{"compound": "CHCO(ads) → CHC(ads) + O(ads) on the Rh(211) surface", "method": "rev-vdW-DF2", "transition-state C–O bond length for the bond being broken [Å]": 1.99, "rigid-slab imaginary frequency at the first-order saddle point, given as a positive number [cm⁻¹]": 395, "net QTAIM charge on the adsorbate in the transition state [e]": -1.03, "ZPE(TS) − ZPE(reactant state) [eV]": -0.06}
{"compound": "CHC(O)CF2O(ads) → CHC(CF2)O(ads) + O(ads) on the Cu(111) surface", "method": "rev-vdW-DF2", "transition-state C–O bond length for the bond being broken [Å]": 2.31, "rigid-slab imaginary frequency at the first-order saddle point, given as a positive number [cm⁻¹]": 220, "net QTAIM charge on the adsorbate in the transition state [e]": -1.59, "ZPE(TS) − ZPE(reactant state) [eV]": -0.04}
{"compound": "reaction HCOOH* → HCO* + OH* on Ru(10-15) precovered with 0.6 cymene per nm²", "system": "1.69 nm² cell, cymene: p-cymene", "method": "rev-vdW-DF2", "remark": "the search may have missed a lower arrangement of the layer", "transition-state C–O bond length for the bond being broken [Å]": 1.93, "rigid-slab imaginary frequency at the first-order saddle point, given as a positive number [cm⁻¹]": 263, "net QTAIM charge on the adsorbate in the transition state [e]": -0.69, "ZPE(TS) − ZPE(reactant state) [eV]": -0.07}
{"compound": "dissociation of adsorbed CH3OH into adsorbed CH3 and OH on the Si-terminated TaSi2(10-12) surface", "method": "rev-vdW-DF2", "remark": "a structure isn't fully relaxed; a lower path, on which other bonds change too, may exist", "transition-state C–O bond length for the bond being broken [Å]": 2.07, "rigid-slab imaginary frequency at the first-order saddle point, given as a positive number [cm⁻¹]": 267, "net QTAIM charge on the adsorbate in the transition state [e]": -0.52, "ZPE(TS) − ZPE(reactant state) [eV]": -0.15}